Simulation summary

Formula & System & Theory & Remark & Result \\
\hline
gaseous FeF & name: iron monofluoride & ωB97X-D3(BJ) & a ground state's spin is unsure & internuclear separation R(Fe–F) 1.783 Å \\
gaseous FeF2(CO)3 & name: tricarbonyldifluoroiron & ωB97X-D3(BJ) & - & Fe(center)–F(ligand) distance 1.827 Å; minimum center–ligand bond length r(Fe–C) 2.171 Å; largest Fe–C separation between centre and ligand 2.366 Å; smallest C–Fe–C valence angle 97 °; maximum C–Fe–C valence angle 165 °; minimum bond angle θ(C–Fe–F) 88 ° \\
gaseous FeF⁺ & quintet, cation of: iron monofluoride & ωB97X-D3(BJ) & - & internuclear separation R(Fe–F) 1.696 Å \\
gaseous FeF(CO) & name: carbonylfluoroiron & ωB97X-D3(BJ) & - & internuclear separation R(Fe–F) 1.810 Å; internuclear separation R(Fe–C) 1.821 Å; C–Fe–F angle 179 ° \\